First-principles data

| crystal | symmetry | case | functional | remark | result |
|---|---|---|---|---|---|
| Au₅Ir | P1̄ | - | DFT (PBEsol) | - | net moment 0.03 μB/atom |
| H3CuZnO3Cl | P21/m | neutral O vacancy (site 1 of 2), 36-atom cell, from the pure elements | r2SCAN meta-GGA | - | defect formation energy 3.12 eV |
| Hf2Fe7 | C2/m | neutral Fe vacancy (site 1 of 3), 36-atom cell, Hf-rich | SevenNet-l3i5 (machine-learned potential) | - | defect formation energy 1.29 eV |
| (001) MnScGe surface | P4/nmm | 13.4 Å thick film | DFT-LDA | doubtful: it includes the strain energy of another functional's geometry | surface energy 1.07 J/m2 |
| GaBaNaF₆ | P312 | Pb_Na center, 1 out of 6 | HSEsol | - | theoretical widest gap near the Fermi level 4.857 eV; theoretical gap between filled and empty levels 1.680 eV; net spin moment of the cell 1 μB; largest spin moment on one atom 0.205 μB |
| (101̄0) Pd₆Ca₂As₃ surface | P6̄2m | 12.6 Å thick film | r2SCAN+SOC | doubtful: it includes the strain energy of another functional's geometry | surface energy 0.91 J/m2 |
| BaAg2SiSTe3 | P1 | - | HSEsol | - | theoretical widest gap near the Fermi level 1.165 eV; theoretical gap between filled and empty levels 1.165 eV |
| Cr₈Mo | I4/mmm | - | PET-OMat-S (machine-learned potential) | - | bulk modulus 207 GPa |
| Ag₂TeS | Cmc2₁ | - | vdW-DF3-opt1 | - | density of states within about 0.2 eV of the Fermi level 0.150 states/eV per atom |
| (110) PdRhScMg surface | F4̄3m | 8.9 Å thick film | HSE06 hybrid DFT | - | work function 4.01 eV |
| OsRuK₂O₂Cl₈ | P1̄ | - | r2SCAN+D3(BJ) | - | energy of formation -1.25 eV/atom |
| (110) Mo₅Nb₄Ta surface | P4/mmm | 6.8 Å thick film | HSE06 hybrid DFT | - | density of states within about 0.2 eV of the Fermi level 0.938 states/eV per atom |